Formula, Space group, System, Theory, Result
tetragonal germanium, No. 96, -1.2% strain applied along the [110] axis, Tersoff (force field), total energy per atom referenced to zero strain 0.640 meV per atom; uniaxial stress (tension positive) -0.780 GPa
tetragonal EuBi₂O₄Br, No. 123, -2.4% biaxial strain parallel to (001), PET-OMat-S (machine-learned potential), total energy per atom referenced to zero strain 13.41 meV per atom; average in-plane stress (σxx + σyy)/2 (tensile > 0) -5.036 GPa